Calculated properties

| Compound | System | Theory | Remark | Trap level Et(+1/0) measured from EV of the WS2 monolayer [eV] | (+1/0) transition level below the conduction band minimum of monolayer WS2 [eV] | +1/0 trap level above the valence band edge of amorphous HfO2 [eV] | Trap level (+1/0) below EC of a-HfO2 [eV] |
|---|---|---|---|---|---|---|---|
| W on Hf's site near the interface of amorphous HfO2 on monolayer WS2 | 2.8 Å into the amorphous HfO2 from interface 1, at a site bonded to 6 O | HSE06+D3(BJ) | one site in one model; one charge is only metastable; not converged with the cell's size; this method missed its lab check | 2.95 | -0.89 | 4.23 | 1.32 |